Computed values

Crystal; Functional; Remark; Common logarithm of the rate constant of the back reaction in s⁻¹ per site, at 300 °C and unit coverages
decomposition of surface-bound Zn(C2H5)Cl to surface-bound Zn(C2H5) and chlorine adatom on Mo(110); harmonic transition-state theory on RPBE//rev-vdW-DF2; "no saddle, as the path falls straight to the products; a reactant or product has no intact minimum"; 3.2
RuOF4* + BH2* → RuOF3* + BH2F* on Ru(0001); harmonic transition-state theory on rev-vdW-DF2; "this method missed its lab check on barriers; a bond is so stretched that an adsorbate may be little more than its pieces"; -5.5